Computed values

AgCuI₂ (#122)
functional: the study of doping limits (r²SCAN, against HSE06's band edges)
n-type Fermi-level limit below EC: 1.71 eV
p-type pinning level E_pin − E_VBM: -0.10 eV
minimum of the electron and hole doping limits: -0.10 eV

Ti₄Sb₂O₁₁ (#15)
functional: a search for surface states (r²SCAN)
remark: may differ on a face or cut of like energy
surface band gap (semilocal DFT): 2.27 eV